{"formula": "gaseous SnHMe3⁺", "case": "doublet, cation of: hydridotrimethyltin", "xc": "ωB97X-D3(BJ)", "zero-point energy [eV]": 3.070}
{"formula": "gaseous (CF3)2CO", "case": "name: hexafluoroacetone", "xc": "ωB97X-D3(BJ)", "zero-point energy [eV]": 1.062}
{"formula": "gaseous RhCp(SMe2)⁻", "case": "doublet, anion of: (cyclopentadienyl)(dimethyl sulfide)rhodium", "xc": "ωB97X-D3(BJ)", "zero-point energy [eV]": 4.330}
{"formula": "gaseous AsH2(OH)⁻", "case": "doublet, anion of: hydroxyarsine", "xc": "ωB97X-D3(BJ)", "remark": "more diffuse functions might bind the anion more; the ion is at best metastable", "zero-point energy [eV]": 0.701, "lowest harmonic wavenumber [cm-1]": 89, "highest harmonic wavenumber [cm-1]": 3807}
{"formula": "gaseous GaMe(CF3)⁻", "case": "singlet, anion of: methyl(trifluoromethyl)gallium", "xc": "ωB97X-D3(BJ)", "zero-point energy [eV]": 1.267}
{"formula": "gaseous InH2(NH3)⁻", "case": "singlet, in loosely held pieces, anion of: amminedihydridoindium", "xc": "ωB97X-D3(BJ)", "zero-point energy [eV]": 1.227, "lowest harmonic wavenumber [cm-1]": 98, "highest harmonic wavenumber [cm-1]": 3605}
{"formula": "gaseous MoOCl(NEtMe)", "case": "name: chloro(ethylmethylamido)oxomolybdenum", "xc": "ωB97X-D3(BJ)", "remark": "a ground state's spin is unsure", "zero-point energy [eV]": 3.139}
{"formula": "gaseous Ni(CO)2(N2)", "case": "name: dicarbonyl(dinitrogen)nickel", "xc": "ωB97X-D3(BJ)", "zero-point energy [eV]": 0.638, "lowest harmonic wavenumber [cm-1]": 64, "highest harmonic wavenumber [cm-1]": 2428}
{"formula": "gaseous PCl4", "case": "name: phosphorus tetrachloride", "xc": "ωB97X-D3(BJ)", "zero-point energy [eV]": 0.172, "lowest harmonic wavenumber [cm-1]": 119, "highest harmonic wavenumber [cm-1]": 580}
{"formula": "gaseous ZrO⁺", "case": "doublet, cation of: zirconium monoxide", "xc": "ωB97X-D3(BJ)", "zero-point energy [eV]": 0.066, "harmonic wavenumber [cm-1]": 1066}
{"formula": "gaseous ZnCpCl", "case": "name: chloro(cyclopentadienyl)zinc", "xc": "ωB97X-D3(BJ)", "zero-point energy [eV]": 2.314}
{"formula": "gaseous BI", "case": "name: boron monoiodide", "xc": "ωB97X-D3(BJ)", "zero-point energy [eV]": 0.038, "harmonic wavenumber [cm-1]": 606}
{"formula": "gaseous IrCp(PF3)⁺", "case": "doublet, cation of: (cyclopentadienyl)(trifluorophosphine)iridium", "xc": "ωB97X-D3(BJ)", "zero-point energy [eV]": 2.619}
{"formula": "gaseous AsN⁻", "case": "doublet, anion of: arsenic mononitride", "xc": "ωB97X-D3(BJ)", "zero-point energy [eV]": 0.062, "harmonic wavenumber [cm-1]": 994}
{"formula": "gaseous YCl2(SH)⁻", "case": "doublet, anion of: dichloro(sulfanyl)yttrium", "xc": "ωB97X-D3(BJ)", "zero-point energy [eV]": 0.272, "lowest harmonic wavenumber [cm-1]": 53, "highest harmonic wavenumber [cm-1]": 2720}
{"formula": "gaseous Nb(O)H3⁻", "case": "doublet, anion of: trihydridooxoniobium", "xc": "ωB97X-D3(BJ)", "zero-point energy [eV]": 0.496, "lowest harmonic wavenumber [cm-1]": 190, "highest harmonic wavenumber [cm-1]": 1648}
{"formula": "gaseous MoBr(CO)2⁻", "case": "triplet, anion of: bromodicarbonylmolybdenum", "xc": "ωB97X-D3(BJ)", "zero-point energy [eV]": 0.454, "lowest harmonic wavenumber [cm-1]": 43, "highest harmonic wavenumber [cm-1]": 1957}
{"formula": "gaseous WO2Cl2", "case": "name: dichlorodioxotungsten", "xc": "ωB97X-D3(BJ)", "zero-point energy [eV]": 0.255, "lowest harmonic wavenumber [cm-1]": 117, "highest harmonic wavenumber [cm-1]": 1093}
{"formula": "gaseous ScH2", "case": "name: scandium dihydride", "xc": "ωB97X-D3(BJ)", "zero-point energy [eV]": 0.214}
{"formula": "gaseous BH(NEt2)⁺", "case": "singlet, cation of: (diethylamido)hydridoboron", "xc": "ωB97X-D3(BJ)", "zero-point energy [eV]": 4.136}
{"formula": "gaseous Si(NEt2)2⁺", "case": "doublet, cation of: bis(diethylamido)silicon", "xc": "ωB97X-D3(BJ)", "zero-point energy [eV]": 7.683}
{"formula": "gaseous TeBr⁻", "case": "singlet, anion of: tellurium monobromide", "xc": "ωB97X-D3(BJ)", "zero-point energy [eV]": 0.015, "harmonic wavenumber [cm-1]": 237}
{"formula": "gaseous SiBr2I", "case": "name: dibromoiodosilyl radical", "xc": "ωB97X-D3(BJ)", "zero-point energy [eV]": 0.099}
{"formula": "gaseous TiCp(OH)⁺", "case": "doublet, cation of: (cyclopentadienyl)(hydroxo)titanium", "xc": "ωB97X-D3(BJ)", "zero-point energy [eV]": 2.644}
{"formula": "gaseous TaH4", "case": "name: tantalum tetrahydride", "xc": "ωB97X-D3(BJ)", "zero-point energy [eV]": 0.638, "lowest harmonic wavenumber [cm-1]": 496, "highest harmonic wavenumber [cm-1]": 1930}
{"formula": "gaseous MgCp(NHMe)⁺", "case": "doublet, cation of: (cyclopentadienyl)(methylamido)magnesium", "xc": "ωB97X-D3(BJ)", "zero-point energy [eV]": 3.733}
{"formula": "gaseous SbH2(SiH3)", "case": "name: dihydrido(silyl)antimony", "xc": "ωB97X-D3(BJ)", "zero-point energy [eV]": 1.054, "lowest harmonic wavenumber [cm-1]": 133, "highest harmonic wavenumber [cm-1]": 2257}
{"formula": "gaseous FeCl2(CO)2⁺", "case": "sextet, cation of: dicarbonyldichloroiron", "xc": "ωB97X-D3(BJ)", "remark": "a ground state's spin is unsure", "zero-point energy [eV]": 0.474, "lowest harmonic wavenumber [cm-1]": 40, "highest harmonic wavenumber [cm-1]": 2363}
{"formula": "gaseous Ru(chd)(CO)2⁺", "case": "doublet, cation of: dicarbonyl(1,3-cyclohexadiene)ruthenium", "xc": "ωB97X-D3(BJ)", "zero-point energy [eV]": 3.893}
{"formula": "gaseous Ti(OiPr)4", "case": "name: tetraisopropoxotitanium (TTIP)", "xc": "ωB97X-D3(BJ)", "zero-point energy [eV]": 10.783}
{"formula": "gaseous PdOCl", "case": "name: chlorooxopalladium", "xc": "ωB97X-D3(BJ)", "zero-point energy [eV]": 0.084}
{"formula": "gaseous WBr4", "case": "name: tungsten tetrabromide", "xc": "ωB97X-D3(BJ)", "zero-point energy [eV]": 0.091, "lowest harmonic wavenumber [cm-1]": 54, "highest harmonic wavenumber [cm-1]": 301}